{"formula": "a-InGaZnO4", "case": "H atom (of a hydroxyl; nearest O at 0.970 and 2.23 Å; its O has Ga at 2.02 Å (which has 5 O), Zn at 2.02 Å (5 O), Ga at 2.08 Å (5 O)) at interstitial H (charge +1; as a hydroxyl; nearest metals Ga at 2.4 Å, Ga at 2.7 Å, Zn at 2.7 Å, Ga at 2.8 Å and Ga at 3.2 Å)", "xc": "HSE06 on r²SCAN geometries", "remark": "such values missed their lab check, which had only other elements; a learned potential made the glass; includes a lasting rearrangement of the glass", "electric quadrupole coupling constant C_Q of the ²H nucleus [MHz]": 0.286, "EFG asymmetry parameter η": 0.01}